First-principles data

We ran OFR2 on the intermetallic RbNa₂Bi (010) surface (Pmmn) (10.8 Å thick layer) and found that its theoretical minimum direct band gap is 0.312 eV.
When the B₅N₄P (100) surface (I4̄) (12.1 Å thick layer) is calculated with HSEsol, the theoretical minimum direct band gap is 1.606 eV.